Q: What does r2SCAN+rVV10 give for rhombohedral Na<sub>3</sub>PbIn<sub>3</sub>Br<sub>8</sub> in No. 166?
A: The enthalpy of formation is -1.18 eV per atom.